{"formula": "V_Si + 2 H near the SiO2/Si0.75Ge0.25(001) interface, Si0.75Ge0.25 strained to the Si lattice", "case": "3.5 Å deep in Si0.75Ge0.25, measured from interface 1", "xc": "HSE06", "remark": "one site in one model; a nearby site is lower; a lower state of another sort isn't counted; not checked against measurements", "binding energy (positive if bound) relative to 2 separate atoms of interstitial H 8.3 Å into the Si0.75Ge0.25 (Fermi level at the CBM of Si0.75Ge0.25) [eV]": 3.42}